| Crystal | Symmetry | Case | Theory | Remark | Surface energy γ [J m⁻²] |
|---|---|---|---|---|---|
| BaNiSnGe2 | I4mm | (100) surface, 4.6 Å film | HSE06 | doubtful: it includes the strain energy of another functional's geometry | 0.7 |
| Ru₂Mo₄NbTi | R3̄m | (112̄0) facet, 8.8 Å film | HISS | doubtful: it includes the strain energy of another functional's geometry | 2.8 |